formula; system; theory; remark; isotropic part of the nitrogen-14 hyperfine tensor [MHz]; ¹⁴N anisotropic hyperfine constant b (A∥ = a + 2b) [MHz]
w-AlN; (Li_Al + O_N) complex, charge +1, spin 1, about Cs symmetry, nucleus: N with 3 Al at 1.86 Å and 1 Li at 1.98 Å, 3.28 Å from the atom with the most spin; r2SCAN on HSE06 geometries; in a test radical the isotropic part was over 25% off the all-electron value; 7.47; 3.89